First-principles data

At the DFT (r2SCAN) level, a Zn atom (bonded to 4 O; to 5 O without the defect; 2.42 Å from the defect) at an O vacancy (charge 0; the missing O was bonded to 2 In, 1 Ga and 1 Zn; nearest metals In at 2.0 Å, In at 2.1 Å, Ga at 2.4 Å, Zn at 2.4 Å and In at 3.2 Å) in amorphous form of InGaZnO$_4$ (remark: not checked against measurements; a learned potential made the glass; with the core hole its sign may differ) shows an initial-state chemical shift of the Zn 1s binding energy from its mean in the defect-free film of 0.34 eV and a Zn 1s binding energy shift without final-state effects, relative to the same atom in the absence of the defect of 0.14 eV.